DFT results

[DFT-HSE06] cubic CaF2 (Fm-3m, #225), Pd_i: Pd–F nearest-neighbour bond length for charge +3 = 2.16 angstrom, Pd–F nearest-neighbour bond length for charge +2 = 2.18 angstrom, Pd–F nearest-neighbour bond length for charge +1 = 2.20 angstrom, Pd–Ca nearest-neighbour bond length for charge -2 = 2.52 angstrom